DFT results

formula, space group, system, theory, Drude plasma frequency [eV]
Li2CaSn2, I4/mmm, "wavelength: 633, thickness: 10", "PBE, from the optical spectrum", 4.33